* polar o-phase HfO2 with Zr replacing 50% of the cations plane by plane, in adjacent cation planes normal to its a axis, Hf16Zr16O64 cell at its equilibrium lattice parameters: DFT-PBEsol (remark: not checked against measurements) Hill average of the bulk modulus, KH 215 GPa, Hill shear modulus, GH 109 GPa
* polar orthorhombic (Pca21) Hf0.5Zr0.5O2 with Ni on 6.25% of the cation sites and compensating vacancies on 3.12% of the O sites, cell and ions relaxed to zero stress, single Hf15Zr15Ni2O62 SQS cell: r²SCAN+rVV10 (remark: not checked against measurements) Hill average of the bulk modulus, KH 211 GPa, Hill shear modulus, GH 98 GPa
* Pr-doped tetragonal (P42/nmc) ZrO2 with Pr on 6.25% of cation sites and compensating vacancies on 1.56% of O sites, cell and ions relaxed to zero stress, single Zr30Pr2O63 SQS cell: r²SCAN+rVV10 (remark: not checked against measurements) Hill average of the bulk modulus, KH 184 GPa, Hill shear modulus, GH 69 GPa
* ZrO2 doped with 12.5% Mo (cation-site basis) in the polar orthorhombic Pca2_1 phase, with 6.25% cation vacancies (cation-site basis) as charge compensation, cell and ions relaxed to zero stress, single Zr26Mo4O64 SQS cell: DFT-PBEsol (remark: not checked against measurements; uncertain, as one strain is very soft) Hill average of the bulk modulus, KH 140 GPa, Hill shear modulus, GH 65 GPa
* polar orthorhombic (Pca21) ZrO2 with Ca on 3.12% of the cation sites, compensating vacancies on 1.56% of the O sites and uncompensated vacancies on 1.56% of the O sites, stress-free, one quasi-random Zr31CaO62 cell: DFT-r2SCAN (remark: not checked against measurements) Hill average of the bulk modulus, KH 200 GPa, Hill shear modulus, GH 97 GPa
* polar orthorhombic (Pca21) HfO2 with Sr on 9.38% of the cation sites and compensating vacancies on 4.69% of the O sites, cell and ions relaxed to zero stress, single Hf29Sr3O61 SQS cell: DFT-r2SCAN (remark: not checked against measurements; the polar phase is strongly distorted; uncertain, as one strain is very soft) Hill average of the bulk modulus, KH 177 GPa, Hill shear modulus, GH 82 GPa
* polar orthorhombic ZrO2 (space group Pca2_1) with 3.12% of the cations replaced by Lu and 3.12% by Ta, cell and ions relaxed to zero stress, single Zr30LuTaO64 SQS cell: DFT-HSE06 (remark: not checked against measurements) Hill average of the bulk modulus, KH 205 GPa, Hill shear modulus, GH 108 GPa
* polar orthorhombic ZrO2 (space group Pca2_1) with 6.25% of the cations replaced by In and 6.25% by Ta, cell and ions relaxed to zero stress, single Zr28In2Ta2O64 SQS cell: DFT-HSE06 (remark: not checked against measurements) Hill average of the bulk modulus, KH 197 GPa, Hill shear modulus, GH 104 GPa
* Ge-doped polar orthorhombic Hf0.25Zr0.75O2 (Pca2₁) with Ge on 3.12% of cation sites, cell and ions relaxed to zero stress, single Zr24Hf7GeO64 SQS cell: DFT (LDA) (remark: not checked against measurements) Hill average of the bulk modulus, KH 221 GPa, Hill shear modulus, GH 108 GPa
* polar orthorhombic (Pca21) ZrO2 with Co on 3.12% of the cation sites and compensating vacancies on 1.56% of the O sites, cell and ions relaxed to zero stress, single Zr31CoO63 SQS cell: DFT-PBEsol (remark: not checked against measurements) Hill average of the bulk modulus, KH 196 GPa, Hill shear modulus, GH 95 GPa
* polar orthorhombic (Pca21) ZrO2 with Yb on 6.25% of the cation sites and compensating vacancies on 1.56% of the O sites, cell and ions relaxed to zero stress, single Zr30Yb2O63 SQS cell: DFT-r2SCAN (remark: not checked against measurements) Hill average of the bulk modulus, KH 203 GPa, Hill shear modulus, GH 98 GPa
* polar orthorhombic (Pca21) ZrO2 with Ga on 3.12% of the cation sites and Ta on 3.12% of the cation sites, stress-free, one quasi-random Zr30GaTaO64 cell: DFT-HSE06 (remark: not checked against measurements) Hill average of the bulk modulus, KH 196 GPa, Hill shear modulus, GH 103 GPa